{"compound": "amorphous SiO₂ with 4.1 OH per 100 Å² of surface", "system": "diethyl disulfide adsorbed, in-plane cell area 1.45 nm²", "method": "r2SCAN+rVV10", "remark": "not checked against measurements; one patch of a glass that a learned potential made; the slab has a lower form", "molecular ΔE_ads (negative for binding) [eV]": -1.04}
{"compound": "surface reaction NH₂NH_ads → NHNH_ads + H_ads on single-crystal Ru(101̄1)", "method": "harmonic transition-state theory on optB88-vdW//rev-vdW-DF2", "remark": "the same calculation in rev-vdW-DF2 missed its lab check on barriers", "log₁₀ of the forward rate constant kf (s⁻¹) at 200 °C": 6.1, "log₁₀ of the forward rate constant kf (s⁻¹) at 300 °C": 7.3, "log₁₀ of the forward rate constant kf (s⁻¹) at 400 °C": 8.2, "base-10 logarithm of the per-site reverse rate constant in s⁻¹ at 300 °C and unit coverages": 0.4}
{"compound": "am-InGaZnO₄", "system": "Zn atom (bonded to 4 O; 3.93 Å from the defect) at interstitial H (charge -1; as H on metal; nearest metals Zn at 1.8 Å, In at 1.8 Å, In at 2.6 Å, In at 3.2 Å and Ga at 3.3 Å)", "method": "HSE06 on r2SCAN geometries", "remark": "such values missed their lab check; a learned potential made the glass; usually not the lowest form at this charge; includes a lasting rearrangement of the glass", "C_Q(⁶⁷Zn) [MHz]": -14.6}
{"compound": "an isolated pair of neutral Ne and Tl atoms", "system": "lowest electronic state found, spin-unrestricted", "method": "scalar-relativistic r2SCAN", "N↑ − N↓ at 2 Å separation": 1, "N↑ − N↓ at 2.2 Å separation": 1, "N↑ − N↓ at 2.4 Å separation": 1, "N↑ − N↓ at 2.6 Å separation": 1, "N↑ − N↓ at 2.8 Å separation": 1, "N↑ − N↓ at 3 Å separation": 1}
{"compound": "WSi2", "system": "step along [001] on the (110) surface, C11b structure, unreconstructed, one layer high, from the vicinal (310) surface with terraces 4.5 Å wide, for the W atom with 6 neighbours within 3.13 Å", "method": "GGA-PBEsol", "displacement Δz from the ideal bulk site along the outward normal of the vicinal surface [angstrom]": -0.17, "average relative bond-length change Δd/d_bulk [%]": -3.4, "centre of gravity of the occupied d states referenced to the Fermi energy [eV]": -2.25}
{"compound": "4-atom Au cluster on the bare, p(2×2)-reconstructed Si(100) surface with buckled dimers", "system": "lowest-lying isomer found, unreacted with the support", "method": "rev-vdW-DF2", "remark": "the same calculation in r2SCAN+rVV10 missed its lab check; rests on an intact structure that is metastable against reacting with the surface", "energy per atom relative to the bulk metal [eV]": 0.01, "average binding energy per atom of the supported cluster, free-atom reference (positive = bound) [eV]": 3.36, "dissociation energy into adsorbed 2-atom and 2-atom clusters [eV]": -0.10}
{"compound": "amorphous SiBCN (hydrogen content 8 at.%, cell composition Si₂₈B₂₄N₅₄C₈H₁₀)", "system": "reaction B-N + NH3 → B-NH2 + H-N of one molecule with one B-N bond, one site selected for a low TS, d(B–N) = 1.48 Å, neighbors: 2 N + 1 C (attacked B), 2 B + 1 Si (leaving N), angles to the bond at N = 102°, 112°", "method": "PBE0-D3(BJ) on r2SCAN+rVV10 geometries", "remark": "the same calculation in r2SCAN+rVV10 missed its lab check on reaction energies; the glass is a bond-switching model; other bonds change too; this glass's gap and easiest reactions may be those of defects; the molecule falls apart with next to no barrier", "energy change on reaction, starting from the free gas and the gas-free glass (negative when favoured) [eV]": -1.37}
{"compound": "gas-phase ligand-exchange pathway from Ir(acac)(CO)₂ + SiH₂I₂ to IrI(CO)₂ + SiH₂IOC(CH₃)(CHC(CH₃)(O))", "system": "acac: acetylacetonate", "method": "r2SCAN-D4//ωB97X-D3(BJ)", "remark": "not checked against measurements", "enthalpy change at 298 K from the separated reactants to the singlet activated complex of step 1 of 2 [kJ/mol]": 75.3}
{"compound": "amorphous In-Ga-Zn oxide (In:Ga:Zn = 4:1:1)", "system": "O atom (bonded to 3 In at 2.06 to 2.13 Å), defect-free, quenched sample 1", "method": "HSE06 on r2SCAN geometries", "remark": "such values missed their lab check; a learned potential made the glass", "C_Q (e²qQ/h) of ¹⁷O [MHz]": 4.33}
{"compound": "gaseous Ni(O2CH)", "system": "name: (formato)nickel", "method": "r2SCAN-D4//ωB97X-D3(BJ)", "remark": "not checked against measurements; a ground state's spin is unsure", "electron affinity E(optimized neutral) − E(optimized anion) [eV]": 1.06, "vertical detachment energy of the anion [eV]": 1.60}
{"compound": "monoclinic HfO2", "space_group": "P21/c", "system": "Nb on Hf's site next to interstitial N, charge 0, at a 3-fold site of O, C1 symmetry, local vibrational mode: the only one, mainly a stretch of O-N", "method": "r²SCAN", "remark": "its lab check passed, but had no case like this; the structure may be metastable in r2SCAN", "harmonic frequency [1/cm]": 938, "harmonic vibrational frequency with the defect's ¹⁴N replaced by ¹⁵N [1/cm]": 921, "harmonic frequency ω with an O atom 1.47 Å away from the defect's N labeled as ¹⁸O instead of ¹⁶O [1/cm]": 918}
{"compound": "gaseous LuI2⁻", "system": "anion of: lutetium diiodide", "method": "ωB97M-V//ωB97X-D3(BJ)", "ground-state multiplicity": 1}
{"compound": "SiO₂ on Si₀.₇₅Ge₀.₂₅(110) pseudomorphic to Si", "system": "Si atom (bonded to 3 O at 1.61 to 1.64 Å and 1 Si at 2.38 Å; 1.1 Å from the defect's centre; 4.1 Å into the amorphous SiO2 from the interface) at an O vacancy (charge 0; 4.7 Å into the amorphous SiO2 from the interface) in a stack", "method": "HSE06 ΔSCF", "remark": "atoms' shifts narrowly missed their lab check; one small model of the interface; the frozen core made Si's shifts 12% too large in test molecules", "Si 2p binding energy shift with respect to the same atom without the defect [eV]": -0.65}
{"compound": "aqueous cleavage of the Hf-O bond of Hf(OH)3-OAl(OH)2(H2O) (a cluster model of doped or mixed HfO2) by acid hydrolysis with H3O⁺", "system": "3 extra explicit H2O, [etchant] = 1 M, hydrolysis pathway", "method": "ωB97M-V/SMD//B3LYP-D4", "remark": "this method missed its lab check; includes the metal's uptake of water; the metal may hold too few waters; forms with a further bridge, which can be much lower, were left out", "reactant complex (RC) electronic energy relative to infinitely separated reactants [kJ/mol]": -168.4, "electronic energy of the Hf–O bond-breaking TS with respect to the isolated reactants [kJ/mol]": -133.4, "electronic energy of the post-reactive complex measured from the reactants at infinite separation [kJ/mol]": -152.4}
{"compound": "gas-phase reaction AlH(CH3)2 → AlH(CH2) + CH4", "method": "r2SCAN+rVV10//PBE0-D3(BJ)", "remark": "the same calculation in ωB97M-V missed its lab check on main-group barriers", "single-step activation enthalpy at 298 K [kJ/mol]": 300.4}
{"compound": "loss of one Br atom from adsorbed AlBrI to the surface, forming AlI* and Br*, on Al-terminated Al₃Ta(110)", "method": "harmonic transition-state theory on optB88-vdW//rev-vdW-DF2", "remark": "the same calculation in rev-vdW-DF2 missed its lab check on barriers; the surface itself rearranges", "base-10 logarithm of the per-site reverse rate constant in s⁻¹ at 300 °C and unit coverages": 12.2}